- Ti2GaCuSe6 [R3, No. 146]: MACE-MPA-0 (machine-learned potential) formation energy per atom -0.71 eV atom⁻¹
- Pb4SnS2Te3 [I4mm, No. 107]: SCAN (remark: doubtful: it includes the strain energy of another functional's geometry) formation energy per atom -0.41 eV atom⁻¹
- Bi5GeS5 [C2/m, No. 12]: r2SCAN meta-GGA formation energy per atom -0.16 eV atom⁻¹
- CuAgF3 [Pm-3m, No. 221]: SCAN formation energy per atom -1.49 eV atom⁻¹
- InAl7As7Bi [Cm, No. 8]: GGA-PBEsol formation energy per atom -0.32 eV atom⁻¹
- InGa3P2As2 [P3m1]: SCAN+rVV10 formation energy per atom -0.34 eV atom⁻¹
- PdIr3La2Si4 [P-4m2, No. 115]: HSE06 hybrid DFT formation energy per atom -1.11 eV atom⁻¹
- CrIr3Rh2 [Amm2]: MACE-MPA-0 (machine-learned potential) formation energy per atom -0.08 eV atom⁻¹
- Zr3Ti3CoSeS [P-6]: DFT-LDA formation energy per atom -0.95 eV atom⁻¹
- Zn2Cu2Ca3P4 [P-3m1, No. 164]: GGA-PBEsol formation energy per atom -0.82 eV atom⁻¹
- Nb6PdPt [Pm-3]: GGA-PBEsol formation energy per atom -0.30 eV atom⁻¹
- KNaTa2O6 [Amm2]: r2SCAN meta-GGA (remark: doubtful: it includes the strain energy of another functional's geometry) formation energy per atom -2.89 eV atom⁻¹